Simulation summary

Compound  Space group  System  Functional  Remark  Result
Ge7Si9  Pm  nitrogen-for-germanium substitution (N_Ge), site 1b at 0.38 0.5 1.0  r2SCAN with HSE06 band edges  -  (-/0) charge transition level above the VBM 0.56 eV; (-/0) charge transition level below the CBM 0.43 eV
ZrRhSi (zirconium rhodium silicide)  Pnma  (001) facet, outermost layer Zr, subsurface Si  r2SCAN meta-GGA  -  outward displacement of the outermost Zr atoms relative to the slab centre -0.22 Å
CuPt-ordered Ga2AsP  R3m  gallium-site vacancy (V_Ga), site 3a at 0 0 0, in the growth that favours it most  r2SCAN with HSE06 band edges  further charges may be stable  midgap formation energy 2.26 eV
ThGeO4  I41/a  (001) surface, ending in 2 O over ThGe  r2SCAN meta-GGA  -  energy of occupied surface states above the valence band maximum 0.34 eV; isotropic surface stress f (tensile positive) 2.1 N/m